Formula & Functional & Remark & Result \\
\hline
one Ni atom adsorbed on the Co(0001) slab with an applied equibiaxial tensile strain of 1.5% & RPBE & not checked against measurements & Ed (hopping, easiest direction) 0.151 eV \\
a single Y adatom on Ru(0001), with a full layer of H in fcc hollows & RPBE & the same calculation in r2SCAN+rVV10 missed its lab check on barriers; the adatom is metastable, as it's lower once it enters or rearranges the surface & Ed (hopping, easiest direction) 0.577 eV \\
isolated Re adatom on the bare GaN(10-10) surface & r2SCAN+rVV10 & this method missed its lab check on barriers; a lower site may have been missed; the adatom is metastable, as it's lower once it enters or rearranges the surface; assumes that the spin changes freely along the path & Ed (hopping, easiest direction) 0.665 eV; adatom migration barrier for hopping in the second most favourable direction 1.895 eV \\
one Ni atom adsorbed on the W(110) slab with an applied equibiaxial tensile strain of 1.5% & r2SCAN+rVV10 & not checked against measurements & Ed (hopping, easiest direction) 0.486 eV \\
Sn monomer on monolayer WS2 & DFT-PBEsol & the same calculation in r2SCAN+rVV10 missed its lab check on barriers & Ed (hopping, easiest direction) 0.233 eV \\
individual Ni atom on the (0001) surface of Zn & RPBE & the same calculation in r2SCAN+rVV10 missed its lab check on barriers; the adatom is partly embedded, or the surface buckles under it & Ed (hopping, easiest direction) 0.107 eV; activation energy for adatom exchange with a surface atom 0.498 eV \\
one Al atom adsorbed on the Cu(111) slab with an applied equibiaxial tensile strain of 3% & DFT-PBEsol & not checked against measurements & Ed (hopping, easiest direction) 0.041 eV \\
a single Cr adatom on bare InP(110) & DFT-PBEsol & the same calculation in r2SCAN+rVV10 missed its lab check on barriers; the adatom is metastable, as it's lower once it enters or rearranges the surface; it may sink or react before it hops; it lies within the top layers, so is no ordinary adatom & Ed (hopping, easiest direction) 0.444 eV \\
individual O atom on the (100) surface of Pd & DFT-PBEsol & the same calculation in r2SCAN+rVV10 missed its lab check on barriers & Ed (hopping, easiest direction) 0.272 eV \\
individual Zr atom on the (100) surface of Ta & RPBE & the same calculation in r2SCAN+rVV10 missed its lab check on barriers; functionals disagree on its spin & Ed (hopping, easiest direction) 0.462 eV \\
Ge monomer on monolayer WSe2 & rev-vdW-DF2 & the same calculation in r2SCAN+rVV10 missed its lab check on barriers & Ed (hopping, easiest direction) 0.290 eV \\
individual B atom on the (100) surface of Mo & r2SCAN+rVV10 & this method missed its lab check on barriers; the slab's magnetism may be an artefact & Ed (hopping, easiest direction) 1.807 eV \\
individual Cr atom on the (111) surface of Al & r2SCAN+rVV10 & this method missed its lab check on barriers & Ed (hopping, easiest direction) 0.028 eV \\
Ti monomer on monolayer MoSe2 & rev-vdW-DF2 & the same calculation in r2SCAN+rVV10 missed its lab check on barriers; a closer site of lower spin may have been missed & Ed (hopping, easiest direction) 0.510 eV \\
isolated Zr adatom on TiN(111) with O adsorbed at full coverage on the would-be N sites of the next layer & RPBE & the same calculation in r2SCAN+rVV10 missed its lab check on barriers; an idealized termination & Ed (hopping, easiest direction) 1.108 eV \\
a single Hf adatom on bare β-Si3N4(0001) & r2SCAN+rVV10 & this method missed its lab check on barriers; a lower site may have been missed; the adatom is metastable, as it's lower once it enters or rearranges the surface; it may sink or react before it hops; the surface is metastable, as it has a lower form & Ed (hopping, easiest direction) 2.561 eV \\